{"compound": "added potassium atom in borosilicate glass with B:Si = 4:15", "system": "electron chemical potential at midgap", "method": "PBEsol on r2SCAN geometries", "remark": "not checked against measurements; the glass is a bond-switching model", "charge state with the lowest formation energy [e]": 1}
{"compound": "gas-phase dissociation PH2(SMe)⁻ → PH2⁻ + SMe", "method": "ωB97M-V//ωB97X-D3(BJ)", "remark": "not checked against measurements; the ion is at best metastable", "dissociation energy (T = 0 K) [eV]": 1.29}
{"compound": "Ge-substituted Al0.75Sc0.25N in the zinc blende structure, 18.8% of cation sites, charge-balanced by empty cation sites (6.25% of cation sites)", "system": "unstressed, disorder represented by a single Al24Sc12Ge9N48 quasirandom cell", "method": "r2SCAN+rVV10", "remark": "not checked against measurements", "cell parameter a [Å]": 4.489}
{"compound": "gas-phase reaction cyclo[C(CH2CH3)(SiH3)CHCHCHCH] → cyclo[C(CHCH3)CHCHCHCH] + SiH4", "method": "transition-state theory on PBE0-D3(BJ) with Lindemann falloff", "remark": "the same calculation in ωB97M-V missed its lab check on main-group rates", "log10 of the first-order rate constant in s⁻¹ at 300 °C under 100 Pa of N2": -11.3}